Calculated properties

Crystal  Space group  System  Theory  Remark  Result
intermediate in the aqueous oxidation of the Si-H bond of Si(SiH3)2F-H (a cluster model of silicon) by HO2⁻  -  3 further explicit waters, etchant at 1 mol/L, multistep oxidation; at this point: adduct  B3LYP-D4/C-PCM  -  internuclear distance of the scissile Si–H bond to the leaving group 1.495 Å; new Si–O bond length 1.848 Å; angle between the newly bound group and the leaving group at the reaction center 84 °
Ge(110), with one H on each top Ge atom  -  etch step (*Ge)(*GeH)2GeH + H2O(g) + NH3(g) → (*Ge)(*GeH)2Ge(OH) + H2(g) + NH3(g) (H2O replacing H, with NH3 as the proton's relay), 1.36 nm² cell  r2SCAN+rVV10  -  lower limit of the transition-state imaginary vibrational frequency 514 cm-1
amorphous SiO2 with 4.1 OH/nm²  -  reaction O-H* + Ru(dmbd)(CO)3 → O-Ru(CO)3(dmbd·H)* (Ru(dmbd)(CO)3 = tricarbonyl(2,3-dimethylbutadiene)ruthenium) at a full inhibitor layer of trimethoxy(propyl)silane (bound by Si(nPr)(OMe)3 + H* → SiC5H13O2* + CH4O; 2.8 per nm²), 1.45 nm² periodic slab, gas held at 10 Pa  transition-state theory on rev-vdW-DF2//r2SCAN+rVV10  not checked against measurements; from a constrained structure, not a true saddle; one patch of a glass that a learned potential made; the final products' energy is unknown; the slab has a lower form; with estimated vibrations  log10(r_net / s⁻¹) per site at 150 °C, competing reactions neglected -65.3; log10(r_net / s⁻¹) per site at 250 °C, competing reactions neglected -53.5; log10(r_net / s⁻¹) per site at 350 °C, competing reactions neglected -45.5
beta-Si3N4  P63/m  C on Si's site next to O on N's site, charge -2, spin 1/2, on the N site with 3 Si at a mean 1.74 Å, about C1 symmetry  PBEsol on HSE06 geometries  -  total net spin on carbon atoms 0.63 electrons; total net spin on nitrogen atoms 0.22 electrons; total net spin on oxygen atoms 0.03 electrons; total net spin on silicon atoms 0.12 electrons
bare Ru(0001)  -  reaction SiH(NMe2)3 → Si(NMe2)3* + H* (SiH(NMe2)3 = tris(dimethylamino)silane) at a full inhibitor layer of aniline (bound by aniline → C6H6N* + ½ H2; 1.9 per nm²), less one molecule per cell,, 1.57 nm² cell  rev-vdW-DF2//r2SCAN+rVV10  not checked against measurements  ΔEr for forming the adsorbed products from the non-interacting reactants -2.62 eV
hydrogenated amorphous silicon carbon nitride (SiCN:H) with 21 at.% H (model composition Si46N32C26H28)  -  one HCl molecule, transition structure at the bottleneck site of one cell, centred 1.77 Å from the nearest atom of the original gas-free glass, encircled by 11 Si, 5 C and 6 N ring atoms, nearest contact hydrogen to hydrogen at 1.42 Å  r2SCAN+rVV10  the glass is a bond-switching model; for the intact gas, which may also react with the glass  highest harmonic vibrational wavenumber of the guest in the rigid glass 2420 cm-1; harmonic vibrational frequency of the guest's 2nd highest mode with the glass atoms frozen 480 cm-1; guest harm. vib. freq. (3rd highest, glass fixed) 450 cm-1; 4th highest guest harmonic frequency in the frozen-host approximation 240 cm-1; 5th highest guest harmonic frequency in the frozen-host approximation 110 cm-1
the gas-phase dissociative ionization e⁻ + Hf(SiCl3)Cl3 → Hf(SiCl3)Cl2⁺ (rearranged) + Cl + 2 e⁻  -  -  PBE0-D3(BJ)//ωB97X-D3(BJ)  not checked against measurements  thermodynamic threshold (T = 0 K) 11.50 eV
ZnF2 (110) surface  -  reaction Zn* + F* + SiI4(g) → ZnI* + SiFI3(g) at a top Zn atom (originally bonded to 5 F), 1.65 nm² slab cell  HSE06-D3(BJ)//r2SCAN+rVV10  not checked against measurements  energy of reaction for ligand uptake -0.99 eV
AlH2 adsorbed on the Al-terminated RuAl(100) surface  -  -  rev-vdW-DF2  this method missed its lab check  E_form (ref. Al(s), H2(g)) -0.48 eV
amorphous HfO2 with 6.7 OH/nm²  -  reaction O-H* + HfCp2Me2 → O-Hf(C5H5)2Me* + CH4 (HfCp2Me2 = bis(cyclopentadienyl)dimethylhafnium) at a full inhibitor layer of bis(dimethylamino)dimethylsilane (bound by SiMe2(NMe2)2 + H* → SiC4H12N* + C2H7N; 1.7 per nm²), less one molecule per cell,, in-plane cell area 1.19 nm²  HSE06-D3(BJ)//r2SCAN+rVV10  not checked against measurements; one patch of a glass that a learned potential made  TS energy relative to separated reactants -0.25 eV; energy barrier with respect to the adsorbed state 1.19 eV; ΔE‡ shift of the TS level by the inhibitor (inhibited − uninhibited, best site on each) 0.23 eV; ΔEr for forming the adsorbed products from the non-interacting reactants -2.60 eV; net reaction energy with reactants and products at infinite separation -2.32 eV
gaseous Et2S  -  name: diethyl sulfide  binary-encounter-Bethe (BEB) theory on Hartree-Fock orbitals with an ωB97M-V threshold  not checked against measurements  total cross section for ionization by electron impact at 70 eV 14.8 Å²; total cross section for ionization by electron impact at 100 eV 14.2 Å²; total cross section for ionization by electron impact at 200 eV 11.1 Å²; total cross section for ionization by electron impact at 500 eV 6.38 Å²; total cross section for ionization by electron impact at 1000 eV 3.84 Å²
OH/H-terminated Si(100)-(2×1) (one of each per dimer, all OH on the same side of the dimer row)  -  band of the antisymmetric C-H stretch of CH2 bonded to C and N (mixed with the antisymmetric C-H stretch of CH3 bonded to N; the higher in wavenumber of 2 such; one mode per cell) at the reacting site after the step O-H* + Hf(NEtMe)4 → O-Hf(NEtMe)3* + HNEtMe, 1.2 nm² per periodic cell  rev-vdW-DF2  not checked against measurements; the product may have lower forms  infrared intensity I⊥ (per cell, field perpendicular to the surface plane) 4.3 km/mol
reaction Cu(hfac)(vtms)* → Cu(hfac)* + vtms* on Al-terminated θ-CuAl2(001) precovered with 15.9 Al per nm²  -  1.83 nm² cell, hfac: hexafluoroacetylacetonate, vtms: vinyltrimethylsilane, SiC5H12  harmonic transition-state theory on RPBE//rev-vdW-DF2  the surface itself rearranges; a bond is so stretched that an adsorbate may be little more than its pieces; an adsorbed state may be short-lived; it may split as it lands; only an estimate, as no saddle converged; may be too fast, as any rise to the separated fragments isn't counted; further bonds break past the saddle  log10 of the forward rate constant in s⁻¹ at 200 °C 11.3; log10 of the forward rate constant in s⁻¹ at 300 °C 11.6; log10 of the forward rate constant in s⁻¹ at 400 °C 11.8
gaseous SnCl2(OH)2⁺  -  doublet, cation of: dichlorodihydroxotin  ωB97X-D3(BJ)  -  ZPVE 0.790 eV; harmonic wavenumber of the lowest-frequency vibration 102 cm-1; max. harmonic vib. freq. 3747 cm-1
wurtzite AlN  P6_3mc  Fe interstitial, defect charge +1, spin magnetic moment 3 μB  r²SCAN  -  d(Fe–Al) for the 4th–6th nearest Al atoms 2.43 Å; k_stretch(Fe–Al) for the 4th–6th nearest Al 4.9 eV/Å²
PH3 adsorbed on the Al/Ir termination of IrAl(110)  -  -  detailed balance with unit sticking on optB88-vdW//rev-vdW-DF2  the same calculation in rev-vdW-DF2 missed its lab check on binding energies  log10 k_des (s⁻¹) at 200 °C -1.4; log10 k_des (s⁻¹) at 300 °C 1.5; log10 k_des (s⁻¹) at 400 °C 3.6